[r²SCAN] Ga₂Mn₂YC (#123), under uniaxial strain of -2% in the [100] direction: c-axis length = 5.574 Å, density ρ = 6.545 g/cm³, average nearest-neighbor distance = 2.271 Å, min. Y–1NN distance = 2.787 Å, longest Y–X distance (X = first-shell neighbor) = 3.443 Å, avg. transverse strain εT = 0.535 %